Simulation summary

According to HSE06 hybrid DFT, BaLi2Se2 in I4/mmm has a calculated density of 4.481 g cm⁻³, an average nearest-neighbor distance of 2.738 Å, a length of lattice vector a of 4.122 Å, a lattice parameter c of 13.48 Å and a ⟨dNN⟩ (Li site, 4-fold coordination) of 2.559 Å.
At the DFT-LDA level, BaMgCu2P2 in #164 shows a volume per atom of 17.7 A^3/atom.
At the PBEsol+D3 level, BeZn3S4 in #121 shows a computed electronic band gap of 2.65 eV.
According to DFT (PBEsol), TaNb2Au6 in #166 (remark: without LO-TO splitting) has a maximum zone-center phonon frequency (no LO-TO splitting) of 190 1/cm.
According to HSE12s, CrGeS2 in #166 (remark: not the ground state) has a magnetic moment per atom of 0.76 μB/atom.
According to PET-MAD-S 1.6 (machine-learned potential), alpha-germanium telluride (+1% biaxial strain in the (0001) plane) has an elastic strain energy of 1.302 meV atom⁻¹ and a direction-averaged in-plane stress σip (positive for tension) of 0.744 GPa.
According to HSE06 hybrid DFT, Zr4PtCu in #97 has a computed electronic band gap of 0.00 eV.
At the r2SCAN meta-GGA level, InAlPAs in #25 shows a volume per atom of 24.2 A^3/atom.
According to PET-OMat-S (machine-learned potential), InHgBi2P2 in #6 (remark: without LO-TO splitting) has a maximum zone-center phonon frequency (no LO-TO splitting) of 223 1/cm.
According to HSE06 hybrid DFT, Y2AgAuTe in P-6m2 (at 3 GPa) has a volume per atom of 25.5 A^3/atom.
According to r2SCAN meta-GGA, CuGeF6 in #2 (remark: without LO-TO splitting) has a maximum zone-center phonon frequency (no LO-TO splitting) of 658 1/cm.
According to HSE06+D3, Ag2HfBr4Cl2 in #12 has a volume per atom of 28.9 A^3/atom.
According to HSE06 hybrid DFT, In2Ga3P3Bi2 in #160 (on the lattice of In2Ga3As3Bi2) has an electronic DOS in a window of about ±0.2 eV centered on the Fermi energy of 0.099 states/eV per atom.
At the HSE06 hybrid DFT level, LaB2C2 in #140 shows a heat of formation of -0.51 eV per atom.
According to rVV10, ScV3O4Br4 in #42 has a ΔE_mix vs. Pmmn ScOBr and Pmmn VOBr of 9.399 meV atom⁻¹ and a Voigt-Reuss-Hill Poisson ratio ν_VRH of 0.267.
At the HSE06 hybrid DFT level, Sr4ZnIn in P4/mmm (-1.2% uniaxial strain along [001]) shows a computed electronic band gap of 0.00 eV.
According to r2SCAN meta-GGA, ordered PbSe0.8Te0.2 in #160 (on the lattice of Hg5Se4Te) (remark: without LO-TO splitting) has a maximum zone-center phonon frequency (no LO-TO splitting) of 187 1/cm.
According to HSE06 hybrid DFT, CaZnO2 in #152 has a computed electronic band gap of 4.02 eV.
At the DFT (PBEsol) level, IrGa2 in #71 shows a Voigt-Reuss-Hill Poisson ratio ν_VRH of 0.289, an isotropic aggregate VP of 4.912 km s⁻¹, a transverse wave speed cT in a polycrystalline solid of 2.676 km s⁻¹ and a θD from the mean sound velocity of 367.2 K.
At the HSE06 hybrid DFT level, titanium aluminide in #227 (remark: doubtful; without LO-TO splitting) shows a maximum zone-center phonon frequency (no LO-TO splitting) of 297 1/cm.
According to PET-MAD-S 1.6 (machine-learned potential), Lu4S4TeSe in #12 (on the lattice of Y4S4TeSe) (remark: without LO-TO splitting) has a maximum zone-center phonon frequency (no LO-TO splitting) of 304 1/cm.
At the PET-OMat-S (machine-learned potential) level, NaTlTe2 in #166 shows a volume per atom of 32.7 A^3/atom.
According to PET-OMAD-S (machine-learned potential), MgNiP in P4/nmm has an incompressibility of 106 GPa.
According to r2SCAN meta-GGA, KAg2SbCl6 in R-3 has a volume per atom of 30.4 A^3/atom.
According to DFT (PBEsol), YAgSe2 in #12 (-0.5% biaxial strain in the (010) plane) has a static dielectric constant of 15.3.
At the r2SCAN meta-GGA level, ordered Rb1.5K0.5S in #115 shows a computed electronic band gap of 2.37 eV.
According to r2SCAN meta-GGA, ZrCu2Ni2Ga in #44 (-0.5% biaxial strain in the (001) plane) has a volume per atom of 13.1 A^3/atom.
According to r2SCAN meta-GGA, Ti2AlAg in P4/mmm has a length of lattice vector a of 2.780 Å, a lattice parameter c of 4.234 Å, a calculated density of 5.851 g cm⁻³, an average nearest-neighbor distance of 2.780 Å, an average nearest-neighbor distance around Al (CN = 12) of 2.853 Å and an average nearest-neighbor distance around Ag (CN = 12) of 2.853 Å.
According to HSE06 hybrid DFT, Ac2NSeI in #12 has a computed electronic band gap of 1.90 eV.
At the HSE06+D3(BJ) level, TiZrSnS6 in #8 (-1.6% biaxial strain in the (001) plane) shows a computed electronic band gap of 0.94 eV.
According to DFT (PBEsol), HfTiCSb in #187 (remark: without LO-TO splitting) has a maximum zone-center phonon frequency (no LO-TO splitting) of 587 1/cm.
At the r2SCAN meta-GGA level, LaZrCo2Pb2 in #164 shows a calculated density of 9.658 g cm⁻³, an average nearest-neighbor distance of 2.762 Å, a length of lattice vector a of 4.403 Å, a lattice parameter c of 7.807 Å and a ⟨dNN⟩ (Pb site, 4-fold coordination) of 2.724 Å.